[hybrid DFT (HSE06)] K2Li2ThS4 (C2/m), (010) surface, 6.2 Å film: surface energy = 0.7 J/m2
[DFT (PBEsol)] Pb1 Se2 Sr1 (R-3m, no. 166), (11-20) surface plane, 6.5-Å-thick slab: surface energy = 0.7 J/m2
[r2SCAN+rVV10+SOC] Cl6 K1 Rb2 Rh1 (P-3m1, no. 164), (10-10) surface plane, 12.1-Å-thick slab: surface energy = 0.2 J/m2
[PET-OMat-S (machine-learned potential)] Fe2Co4CGe2 (I4/mmm), (101) surface, 4.1 Å film: surface energy = 1.5 J/m2
[hybrid DFT (HSE06)] Ge4 Ni1 Pt2 (R-3m, no. 166), (11-20) surface plane, 5.9-Å-thick slab (remark: doubtful: it includes the strain energy of another functional's geometry): surface energy = 1.0 J/m2
[DFT (PBEsol)] Co1 Ta8 (I4/mmm, no. 139), (110) surface plane, 13.5-Å-thick slab: surface energy = 2.7 J/m2
[MACE-MPA-0 (machine-learned potential)] N2 Nb3 (R-3c, no. 167), (10-11) surface plane, 6.5-Å-thick slab: surface energy = 2.2 J/m2
[r2SCAN+rVV10] Mo3 N2 (R-3m, no. 166), (10-11) surface plane, 7.3-Å-thick slab: surface energy = 3.0 J/m2
[PET-OMAD-S (machine-learned potential)] Hg1 Pb2 S5 Sn2 (Cm, no. 8), (010) surface plane, 6.2-Å-thick slab: surface energy = 0.4 J/m2
[DFT (PBEsol)] Au1 Pd4 W1 (Pmmm, no. 47), (110) surface plane, 6.8-Å-thick slab: surface energy = 1.8 J/m2
[r2SCAN+D3(BJ)] Cu1 Pt4 Sn1 (C2/m, no. 12), (100) surface plane, 8.8-Å-thick slab: surface energy = 1.9 J/m2
[hybrid DFT (HSE06)] Ir1 Sc1 Ti1 (P-62m, no. 189), (10-10) surface plane, 9.4-Å-thick slab (remark: doubtful: it includes the strain energy of another functional's geometry): surface energy = 2.1 J/m2
[r2SCAN+D3(BJ)] Ca2 Cu9 Sr1 (C2/m, no. 12), (100) surface plane, 8.4-Å-thick slab: surface energy = 1.3 J/m2
[hybrid DFT (HSE06)] Br2 I1 Na1 (P63/mmc, no. 194), (11-20) surface plane, 4.6-Å-thick slab: surface energy = 0.1 J/m2
[DFT (r2SCAN)] Hf1 Ni6 Si6 (P6/mmm, no. 191), (10-11) surface plane, 3.7-Å-thick slab: surface energy = 1.8 J/m2
[optPBE-vdW] Ba1 Ca1 Sn2 Zn2 (P-3m1, no. 164), (11-20) surface plane, 9.3-Å-thick slab (remark: doubtful: it includes the strain energy of another functional's geometry): surface energy = 0.7 J/m2
[DFT (PBEsol)] TiPd2In (P63/mmc), (10-10) surface, 3.8 Å film: surface energy = 1.9 J/m2
[hybrid DFT (HSE06)] Pt3 Sn1 (P63/mmc, no. 194), (0001) surface plane, 6.9-Å-thick slab (remark: doubtful: it includes the strain energy of another functional's geometry): surface energy = 1.3 J/m2
[DFT (PBEsol)] PtCu6 (I4/mmm), (101) surface, 8.0 Å film: surface energy = 2.0 J/m2
[r2SCAN+D3(BJ)-ATM] potassium hexafluorophosphate (KPF6) (R-3, no. 148), (11-20) surface plane, 7.3-Å-thick slab: surface energy = 0.2 J/m2
[DFT (r2SCAN)] Hf1 O8 Ti2 W1 (Cmmm, no. 65), (010) surface plane, 10.0-Å-thick slab: surface energy = 0.7 J/m2
[hybrid DFT (HSE06)] Ca1 Ni1 Si2 (P63/mmc, no. 194), (11-20) surface plane, 9.6-Å-thick slab (remark: doubtful: it includes the strain energy of another functional's geometry): surface energy = 1.1 J/m2
[HISS] Cu1 Hf5 Rh4 (P4/mmm, no. 123), (110) surface plane, 6.9-Å-thick slab (remark: doubtful: it includes the strain energy of another functional's geometry): surface energy = 1.6 J/m2
[r2SCAN+D3(BJ)] Hf5Bi4 (I4/m), (001) surface, 5.7 Å film: surface energy = 1.4 J/m2
[hybrid DFT (HSE06)] Ge2 Ir1 Mg4 Rh1 (P-6m2, no. 187), (11-20) surface plane, 4.3-Å-thick slab (remark: doubtful: it includes the strain energy of another functional's geometry): surface energy = 1.2 J/m2
[PET-OMAD-S (machine-learned potential)] Ag4 Ba1 Mg2 Zn1 (R-3m, no. 166), (11-20) surface plane, 6.9-Å-thick slab: surface energy = 0.7 J/m2
[PET-MAD-S 1.6 (machine-learned potential)] Mo5 Ta4 (I4/mmm, no. 139), (110) surface plane, 6.8-Å-thick slab: surface energy = 2.8 J/m2
[DFT (LDA)] calcium nitride bromide (Ca2NBr) (R-3m, no. 166), (11-20) surface plane, 7.3-Å-thick slab (remark: doubtful: it includes the strain energy of another functional's geometry): surface energy = 0.9 J/m2
[DFT (LDA)] Al5 Mn1 Rh6 (Cmmm, no. 65), (010) surface plane, 12.6-Å-thick slab (remark: doubtful: it includes the strain energy of another functional's geometry): surface energy = 2.4 J/m2
[HISS] As1 Ca1 Zn1 (C2/m, no. 12), (110) surface plane, 11.6-Å-thick slab (remark: doubtful: it includes the strain energy of another functional's geometry): surface energy = 1.0 J/m2
[hybrid DFT (HSE06)] Au1 Hf2 Pt1 (P21/m, no. 11), (100) surface plane, 10.2-Å-thick slab (remark: doubtful: it includes the strain energy of another functional's geometry): surface energy = 1.7 J/m2
[DFT (LDA)] Au1 Ni1 Sb1 (F-43m, no. 216), (110) surface plane, 6.4-Å-thick slab (remark: doubtful: it includes the strain energy of another functional's geometry): surface energy = 1.2 J/m2